Simulation summary

When α-Si3N4 in P31c (-0.5% biaxial strain in the (11-20) plane) is calculated with r²SCAN, the hole mass (harmonic mean over directions) is 1.369 m_e.
When orthorhombic Ba2SiO4 in Pnma is calculated with GGA-PBEsol (remark: doubtful), the hole mass (harmonic mean over directions) is 2.738 m_e.
When CaPbF4 in P4/nmm is calculated with optB88-vdW, the hole mass (harmonic mean over directions) is 2.348 m_e.
We ran GGA-PBE on YTaO4 in P-4m2 and found that its lowest optical phonon at the zone centre (negative if imaginary) is -175.5 cm⁻¹ and its mean electronic relative permittivity is 5.815.